DFT results

galena (PbS) (Fm-3m), +3.6% uniaxial strain along [111] | PET-MAD-S 1.6 (machine-learned potential) | strain energy per atom 4.860 meV atom⁻¹ | uniaxial stress σ (positive in tension) 1.663 GPa
ZrK2O3 (Pnma, orthorhombic), under +4.5% shear between [001] and [010] | PET-OMAD-S (machine-learned potential) | strain energy per atom 2.197 meV atom⁻¹ | shear stress τ 0.882 GPa
Zn5Hg2S6Te (R3m, rhombohedral), +1% (0001) biaxial strain | r2SCAN+D3(BJ) | strain energy per atom 1.408 meV atom⁻¹ | half-trace of the in-plane stress tensor (compression negative) 1.136 GPa
PbZrBa2O6 (P4/mmm, tetragonal), uniaxial strain ε = +3% along [001] | PET-OMAD-S+D3(BJ) (machine-learned potential) | strain energy per atom 9.068 meV atom⁻¹ | uniaxial stress σ (positive in tension) 6.249 GPa
wurtzite CdTe, +1% (0001) biaxial strain | Stillinger-Weber (force field) | strain energy per atom 1.203 meV atom⁻¹ | half-trace of the in-plane stress tensor (compression negative) 0.558 GPa
TaAlCa2O6 (I4/m, tetragonal), uniaxial strain ε = -3% along [100] | DFT-LDA | strain energy per atom 8.632 meV atom⁻¹ | uniaxial stress σ (positive in tension) -8.372 GPa
Cu8O2SeS (F-43m, cubic), -1% (001) biaxial strain | PET-OMat-S (machine-learned potential) | strain energy per atom -0.386 meV atom⁻¹ | half-trace of the in-plane stress tensor (compression negative) 0.213 GPa
ordered BaZr0.5Ti0.5O3 (Fm-3m, cubic), +2% (001) biaxial strain, out-of-plane dimension fixed | DFT (PBEsol) | strain energy per atom 13.12 meV atom⁻¹ | half-trace of the in-plane stress tensor (compression negative) 7.374 GPa
ReMo2 (Fmmm, orthorhombic), -2% (001) biaxial strain | PET-OMat-S (machine-learned potential) | strain energy per atom 17.82 meV atom⁻¹ | half-trace of the in-plane stress tensor (compression negative) -9.639 GPa
SnSSe (C2/m), +1% uniaxial strain along [010] | DFT-LDA | strain energy per atom 0.707 meV atom⁻¹ | uniaxial stress σ (positive in tension) 0.990 GPa
W2MoO9 (Cmmm), +3.6% biaxial strain in the (001) plane | PET-OMat-S (machine-learned potential) | strain energy per atom 49.74 meV atom⁻¹ | half-trace of the in-plane stress tensor (compression negative) 13.30 GPa
Ba2CuCrF8 (Fmmm), -1.5% biaxial strain in the (100) plane | PET-OMat-S (machine-learned potential) | strain energy per atom 2.342 meV atom⁻¹ | half-trace of the in-plane stress tensor (compression negative) -1.450 GPa
ordered TaMoS3.5Se0.5 (P3m1, trigonal), +1.5% (0001) biaxial strain, out-of-plane dimension fixed | PBE+D3(BJ) | strain energy per atom 6.265 meV atom⁻¹ | half-trace of the in-plane stress tensor (compression negative) 3.775 GPa
Zn6S3SeTe2 (P3m1), +0.8% biaxial strain in the (0001) plane | MACE-MPA-0+D3(BJ) (machine-learned potential) | strain energy per atom 1.006 meV atom⁻¹ | half-trace of the in-plane stress tensor (compression negative) 0.869 GPa
ordered PbHf0.5Ti0.5O3 (I4/m, tetragonal), +0.8% (001) biaxial strain | DFT (PBE) | strain energy per atom 1.441 meV atom⁻¹ | half-trace of the in-plane stress tensor (compression negative) 2.188 GPa
KAgTe (P4/nmm), +1% uniaxial strain along [100] | DFT (PBE) | strain energy per atom 0.328 meV atom⁻¹ | uniaxial stress σ (positive in tension) 0.349 GPa
Ti2CO2 (I-4m2, tetragonal), +2.4% (110) biaxial strain | PBE+D3(BJ) | strain energy per atom 3.525 meV atom⁻¹ | half-trace of the in-plane stress tensor (compression negative) 1.973 GPa
VNbO5 (Cm, monoclinic), +0.8% (001) biaxial strain | PET-OMat-S (machine-learned potential) | strain energy per atom 1.711 meV atom⁻¹ | half-trace of the in-plane stress tensor (compression negative) 2.460 GPa
GaAlN2 (Pm), +0.75% biaxial strain in the (100) plane | DFT (PBEsol) | strain energy per atom 1.698 meV atom⁻¹ | half-trace of the in-plane stress tensor (compression negative) 4.165 GPa
GaN, -1.5% (11-20) biaxial strain | PET-MAD-S 1.6 (machine-learned potential) | strain energy per atom 6.166 meV atom⁻¹ | half-trace of the in-plane stress tensor (compression negative) -5.860 GPa
ordered CdSnS0.5Se1.5 (R3m, rhombohedral), +2% (10-10) biaxial strain, out-of-plane dimension fixed | DFT-LDA | strain energy per atom 7.933 meV atom⁻¹ | half-trace of the in-plane stress tensor (compression negative) 2.800 GPa
AgCoMo6 (Pm-3, cubic), +1.6% (001) biaxial strain, out-of-plane dimension fixed | SevenNet-l3i5 (machine-learned potential) | strain energy per atom 11.33 meV atom⁻¹ | half-trace of the in-plane stress tensor (compression negative) 7.075 GPa
InN, -0.75% (10-10) biaxial strain | GFN1-xTB (tight binding) | strain energy per atom 0.778 meV atom⁻¹ | half-trace of the in-plane stress tensor (compression negative) -0.975 GPa
ordered Sn0.25Si0.75 (P3m1, trigonal), -0.8% (0001) biaxial strain | PET-OMAD-S (machine-learned potential) | strain energy per atom 1.396 meV atom⁻¹ | half-trace of the in-plane stress tensor (compression negative) -1.225 GPa